Computed values

compound  space group  method  E_form [eV per atom]
Ga2Al2B3P7  No. 160  MACE-MPA-0 (machine-learned potential)  -0.22